Computed values

Compound & System & Method & Remark & Result \\
\hline
the Σ17 (334)[1-10] symmetric tilt grain boundary in CsCl-type RuAl & - & PBEsol + Landauer transport & the same calculation in r2SCAN missed its lab check on pure metals' clean boundaries & specific resistance 0.907 fΩ m²; ⟨R⟩, average electron reflection probability 55.6 %; areal Landauer conductance 0.6130 ×10¹⁵ S/m² \\
asymmetric 22.6° grain boundary (13 -11 3)/(7 13 -9) (Σ13) in bcc Mo & - & r²SCAN + Landauer transport & this method missed its lab check & specific resistance 0.901 fΩ m²; electron reflection coefficient R (mean), (13 -11 3) side incidence 51.2 %; electron reflection coefficient R (mean), (7 13 -9) side incidence 52.1 %; areal Landauer conductance 0.5736 ×10¹⁵ S/m² \\
Σ59 (553)[1-10] symmetric tilt grain boundary in fluorite NiSi2 & - & LAK + Landauer transport & the same calculation in r2SCAN missed its lab check on pure metals' clean boundaries & specific resistance 3.87 fΩ m²; ⟨R⟩, average electron reflection probability 67.8 %; areal Landauer conductance 0.1754 ×10¹⁵ S/m² \\
hcp Ru(0001) / 1 atomic plane of bcc Ta(110) / hcp Ru(0001) junction & stack listed bottom to top, 11:9:11 surface unit cells, maximum strain 0.1%, twist between close-packed rows of successive crystals 5° then 5° & LAK + Landauer transport & the same calculation in r2SCAN missed its lab check on sharp joins of pure metals; an idealized interface & specific resistance 0.767 fΩ m²; ⟨R⟩, average electron reflection probability 56.5 %; areal Landauer conductance 0.7369 ×10¹⁵ S/m² \\
Σ5(210)[001] symmetric tilt GB in fcc Au & - & PBEsol+SOC + Landauer transport & the same calculation in r2SCAN missed its lab check & specific resistance 0.316 fΩ m²; ⟨R⟩, average electron reflection probability 22.0 %; areal Landauer conductance 0.6969 ×10¹⁵ S/m² \\
the fcc Cu(111) / Lu-terminated C15 Al2Lu(111) junction & listed from the bottom up, matched at 13:3 surface cells, strained by up to 1.7%, each crystal's close-packed rows turned from the last one's by 16° & LAK + Landauer transport & the same calculation in r2SCAN missed its lab check on sharp joins of pure metals; an idealized interface & specific resistance 1.39 fΩ m²; average electron reflection coefficient, incident from the bottom Cu 67.8 %; R̄ (incident from the upper Al₂Lu) 31.8 %; areal Landauer conductance 0.3575 ×10¹⁵ S/m² \\
Σ99 (771)[1-10] symmetric tilt grain boundary in fcc Ir & - & PBEsol+SOC + Landauer transport & the same calculation in r2SCAN missed its lab check; may not be converged & specific resistance 0.454 fΩ m²; ⟨R⟩, average electron reflection probability 46.6 %; areal Landauer conductance 1.027 ×10¹⁵ S/m² \\
the (212) twin boundary in C11b MoSi2 & - & LAK + Landauer transport & the same calculation in r2SCAN missed its lab check on pure metals' clean boundaries; sensitive to the cell, as the crystal has few channels & specific resistance 13.9 fΩ m²; ⟨R⟩, average electron reflection probability 60.9 %; areal Landauer conductance 0.04386 ×10¹⁵ S/m² \\